DFT results

Formula  Symmetry  Functional  Remark  Total magnetic moment per atom [Bohr magnetons per atom]  expt.
LiScRhBi  F-43m, #216  DFT-PBEsol  -  0.00  -
BC₂N  P-6m2, #187  r²SCAN+rVV10  -  0.00  -
Ti₅Co₆Ni₂Cu₂In₅  I-4m2, #119  DFT-PBEsol  the magnetic order is undecided  0.08  -
Ni₄Si₃B  Pm, #6  DFT-r2SCAN  -  0.00  -
Mn3InAl5  Cmcm  DFT-r2SCAN  -  0.00  -
gamma-Ge₃N₄  Fd-3m, #227  DFT-r2SCAN  -  0.00  -
YMo₂N₃  P6₃/mcm, #193  DFT-r2SCAN  -  0.00  -
Mg₃CoFeS₅  P1, #1  DFT-r2SCAN  -  0.10  -
Fe₅Si₃  Pbam, #55  DFT-r2SCAN  the magnetic order is undecided  0.00  Fe5Si3 (D8_8 (Mn5Si3 type), P63/mcm): saturation moment per atom = 0.606 μB (0 K)
GeNbSbO5  P1  r²SCAN+rVV10  -  0.00  -
Hf₂TiN₄  P2₁/c, #14  DFT-r2SCAN  -  0.00  -
Co2PdPtGe2  Amm2  DFT-r2SCAN  -  0.00  -
HfF  Pm-3m  DFT-r2SCAN  the magnetic order is undecided  0.07  -
Mn₇OF₁₂  P-4, #81  r²SCAN+U+rVV10  -  0.00  -
Sr₃Nb₄O₁₂  Im-3, #204  DFT-r2SCAN  -  0.00  -
CrSbO₃  R-3, #148  r²SCAN+U+rVV10  -  0.00  -
Ir₂WO₇  P2₁, #4  r²SCAN+rVV10  the magnetic order is undecided  0.01  -
Sc₃Se₄  Cmmm, #65  DFT-r2SCAN  -  0.00  -
Al2Se3  Cc  DFT-r2SCAN  -  0.00  -
La₂S₅  Immm, #71  r²SCAN+rVV10  -  0.00  -
ZnIn₂P₂Te  Pmn2₁, #31  r²SCAN+rVV10  -  0.00  -
ScNb(BO₃)₂  R-3, #148  DFT-r2SCAN  -  0.00  -
CsPF₆  F-43m, #216  DFT-r2SCAN  -  0.00  -
CBi₂  P4/mmm, #123  r²SCAN+rVV10  -  0.00  -